rMS-RPBEl predicts that the (1 0 0) surface of La-Ag-Sn compound La2AgSn2 (space group P4/mbm) (7.6-Å-thick slab) has a near-Fermi-level density of states (DOS, window half-width ≈ 0.2 eV) of 0.730 states/eV per atom.
HISS predicts that the Nb-Mo compound Nb3Mo5 (space group Im-3m) has a near-Fermi-level density of states (DOS, window half-width ≈ 0.4 eV) of 0.480 states/eV per atom.
r²SCAN+D3(BJ) gives SnPt3Se8 (space group P-3m1) a length of lattice vector a of 3.748 angstrom and a unit cell dimension c of 22.00 angstrom.
DFT-PBEsol gives the (110) surface of GeSi2 (space group I41/amd) (6.9 Å film, hydrogen-capped) a conduction band minimum below the vacuum level of 3.5 eV.
PET-OMat-S (machine-learned potential) predicts that the Dy-Au-Al compound DyAu2Al2 (space group P4/nmm) has a mean atomic volume of 20 A^3/atom.
LAK predicts that Sb substituting for Ge in SrMgGe (space group Pnma) (1 in 8) (remark: doubtful: it includes the strain energy of another functional's geometry) has a ΔE_sub of -0.3 eV.
EAM (force field) gives Ag5Cu3 (space group R3m) (remark: without LO-TO splitting) a highest phonon wavenumber at q = 0 (without LO–TO splitting) of 239 1/cm.
hybrid DFT (HSE06) gives a neutral Mg vacancy (next to 10 Mg and 2 Zn) in Mg14ZnSi (space group P-6m2) (32-atom cell, from the pure elements) (remark: doubtful: it includes the strain energy of another functional's geometry) an E_form of 0.7 eV.
HISS+SOC predicts that the (10-11) surface of WB2 (tungsten diboride) (space group R-3m) (12.3-Å-thick slab) (remark: doubtful: it includes the strain energy of another functional's geometry) has a specific surface energy of 3.1 J m-2.
r²SCAN+D3(BJ) gives a neutral Cu_{i} center in HfZrSn2S8 (hafnium zirconium tin sulfide) (space group P2/m) (calculated in a cell of 24 atoms) (remark: doubtful) a net μ_spin per cell of 0.398 μB and a highest spin moment of any atom of 0.045 μB.
BEEF-vdW predicts that CaZn11 (space group I41/amd) (remark: doubtful: it includes the strain energy of another functional's geometry) has a formation energy from the elements of -0.1 eV atom⁻¹.
DFT (r2SCAN) predicts that a slab model of the (001) surface of TiSe2 (titanium diselenide) (≈8-Å-thick layer) has a work function Φ of 5.5 eV.